First-principles data

crystal; space group; case; method; remark; result
zinc blende Si₀.₅Ge₀.₅; F4̄3m, #216; gallium-vacancy pair (GaSi–VSi), an ordered alloy, net spin 0 μB at charge -1 and 1 μB at charge -2; HISS; "the same atoms are lower as another defect; the spin is unsure; the pair isn't bound at some charges"; "mass-weighted displacement ΔQ between the charge states (-1/-2) 2.53 amu^½ Å; largest displacement of an atom between the charge states (-1/-2) 0.13 Å"
elemental silicon; -; substitutional nitrogen (NSi), net spin 0 μB at charge +1 and 1 μB at charge 0; HISS; -; "mass-weighted displacement ΔQ between the charge states (+1/0) 4.95 amu^½ Å; largest displacement of an atom between the charge states (+1/0) 0.60 Å"